According to r2SCAN+U+rVV10, VK2Br6 in C2/m has a minimum V–Br interatomic distance of 2.47 angstrom and a minimum K–Br interatomic distance of 3.37 angstrom.